Calculated properties

oxygen interstitial close to the amorphous HfO2/amorphous In2O3 interface, 1.4 Å from interface 1 in a-In2O3, coordinated by 2 In and 1 O in the +2 charge state and by 4 In in the -2 charge state
functional: HSE
remark: one site in one model; the glass itself may hold the carrier; not converged with the cell's size; this method missed its lab check
0/-2 CTL referenced to the VBM of amorphous In2O3: 1.75 eV
separation between the amorphous In2O3 conduction-band edge and the 0/-2 trap level, EC − Et: 0.29 eV
0/-2 CTL referenced to the VBM of amorphous HfO2: 2.02 eV
separation between the amorphous HfO2 conduction-band edge and the 0/-2 trap level, EC − Et: 3.53 eV